Calculated properties

the 180° domain wall on (010) in polar orthorhombic (Pca21) HfO2 (biaxially strained by -3% in the plane normal to the polar axis, with the tetragonal pattern kept and the polar layers offset by half a cell) was studied in r²SCAN+rVV10 (remark: not checked against measurements), where its calculated energy band gap (of a single domain, on the supercell's k-mesh) equals 4.90 eV, its calculated energy band gap (with the walls, on the supercell's k-mesh) equals 4.83 eV, its VBM energy measured from the VBM of a single domain equals 0.08 eV and its CBM relative to the single-domain CBM equals 0.01 eV.
Within HSE06 on r²SCAN+rVV10 geometries, Zr-doped o-HfO2 (Pca2₁) at 25% of the cation sites, with the dopants layered in successive adjacent cation planes perpendicular to b (zero stress, Hf24Zr8O64 supercell, homogeneous polarization switching via the tetragonal phase) (remark: not checked against measurements) is found to have an energy barrier to polarisation reversal, ΔEb of 70.1 meV per formula unit.
Within HSE06 on r²SCAN geometries, an In atom (bonded to 5 O at 2.03 to 2.25 Å) in amorphous InGaZnO4 of low density (5.24 g/cm³) (defect-free, quenched sample 7) (remark: such values missed their lab check, which had only other elements; a learned potential made the glass) is found to have a C_Q(¹¹⁵In) of -278 MHz.
The reaction OH* + Hacac → acac* + H2O (Hacac = acetylacetone (enol)) on (0001) surface of wurtzite CoO bearing 5.7 bridging OH groups per square nanometre, representing cobalt native oxide (surface cell area 1.40 nm², p = 10 Pa) was studied in transition-state theory on r²SCAN+rVV10 (remark: this method missed its lab check on sticking probabilities), where its Arrhenius parameter Ea for the rate constant from the adsorbed state at 250 °C equals 0.10 eV, its log10(A / s⁻¹) for the reaction from the adsorbed state at 250 °C equals 12.7, its log10[k(250 °C)/s⁻¹] for the adsorbed precursor state reacting equals 11.7, its log10 of the backward rate constant (s⁻¹) at 250 °C equals 4.2 and its log10 of the reaction probability per surface collision at 250 °C equals 0.0.